First-principles data

amorphous SiO2 with a surface OH density of 4.1 nm⁻², O atom (in a molecule with no bond to the surface; bonded to H and C; donating an H bond to O) of intact adsorbed CF3COOH, θ = 0.69 nm⁻²
functional: HSE06 ΔSCF on r2SCAN+rVV10 geometries
remark: not checked against measurements; one small patch, and a learned potential made the glass; the surface is metastable, as it has a lower form
core-level O 1s binding-energy shift (relative to O bonded to H and C in gaseous CF3COOH): -1.25 eV

the gas-phase reaction Si(NMe2)(OH)3 → Si(NMe2)(OH)2 + OH
functional: ωB97M(2)//PBE0-D3(BJ)
remark: not checked against measurements
bond dissociation enthalpy at 298 K: 565.7 kJ/mol

gas-phase reaction Si(NCO)4 → Si(NCO)3 + NCO
functional: CCSD(T)//PBE0-D3(BJ)
remark: not checked against measurements
bond dissociation enthalpy at 298 K: 517.1 kJ/mol

threefold-coordinated Si defect (bonded to three Si) to which F is added, near the interface of Al2O3 on (001)-oriented Si, at a depth of 0.6 Å in Si, measured from interface 2 between its lower (001) face and Al2O3
functional: HISS
remark: one site in one model; the site was built around H, so may be tight; a lower structure may be missing; not checked against measurements
passivation reaction energy (negative if exothermic) exchanging atoms with F2 molecules (Fermi level at mid-gap of Si): -5.22 eV
passivation reaction energy (negative if exothermic) from HF, releasing 1/2 H2 (Fermi level at mid-gap of Si): -2.18 eV

scission of the Si-N bond of Si(NHSiH3)2(NH2)-NHSiH3 (a Si3N4 model cluster) by OH⁻ in aqueous solution, extra explicit waters: 3, etchant: 1 M, mechanism: associative
functional: ωB97M-V/C-PCM//B3LYP-D4
remark: this method missed its lab check; ωB97M-V's Si-N barriers are far below those from measured etch rates
Gibbs energy barrier at 25 °C (largest rise from the reactants or any minimum reached first): 59.0 kJ/mol
log10 of the Eyring rate per bond in s⁻¹ (25 °C, 1 mol/L of etchant): 2.5

GaP, H at an interstitial site (H_i), defect charge of -1
functional: r2SCAN + T-matrix
remark: not checked against measurements; the defect's scattering is probably a little low; a weak resonance can come from the cell's size
resonant phonon-scattering frequency: 1.9 THz

the aqueous cleavage of the Si-N bond of Si(OSi(OH)3)(OH)2-NHSiH3 (a cluster model of nitride with silica on it) by HF2⁻, 3 further explicit waters, etchant at 1 mol/L, associative path
functional: ωB97M-V/SMD//B3LYP-D4
remark: this method missed its lab check
electronic energy of the reactant complex relative to the separated reactants: -73.5 kJ/mol
electronic energy of the first transition state relative to the separated reactants (Si-F forms): -50.4 kJ/mol
electronic energy of the first intermediate relative to the separated reactants (adduct): -72.6 kJ/mol
electronic energy of the second transition state relative to the separated reactants (2 H transfers): -36.4 kJ/mol
electronic energy of the second intermediate relative to the separated reactants (adduct): -112.5 kJ/mol
electronic energy of the third transition state relative to the separated reactants (Si-N breaks): -95.3 kJ/mol

fragmentation [NbH]⁺ → [Nb]⁺ + H (gas phase)
functional: ωB97M-V//ωB97X-D3(BJ)
remark: not checked against measurements; an atom's spin-orbit lowering may be too small
dissociation energy at 0 K: 2.33 eV